When one fluorine atom introduced into the amorphous Mo2C structure (single structural model, most stable position, neighboring molybdenum atoms at 2.22, 2.23, 2.23 and 2.26 Å, no zero-point correction) is calculated with PBEsol on rescaled r²SCAN geometries (remark: not checked against measurements; a most stable site has a host atom moved to another place, and a lower one may have been missed; a learned potential made the glass), the E_sol (most stable site, per atom, vs. F2 gas) is -1.04 eV.